Calculated properties

| compound | symmetry | method | calculated bandgap energy [eV] |
|---|---|---|---|
| CdSi4P4Te | P21/m | r²SCAN+rVV10 | 0.73 |